{"compound": "fcc Cu bicrystal with substitutional Zn at its Σ5 (310)[001] symmetric tilt boundary", "system": "boundary decorated with one Zn atom per 0.20 nm², elongated along its normal at 0 K with the cross-section held fixed, bicrystal cell of 40 sites, smallest width 3.6 Å, interboundary distance 12 Å, strain computed from the undecorated bicrystal's length", "method": "DFT (r2SCAN)", "remark": "not fully relaxed", "radius of the largest void, to the nearest nucleus (at 18% strain) [Å]": 2.7, "largest lateral slip between neighbouring atoms (at 18% strain) [Å]": 1.3}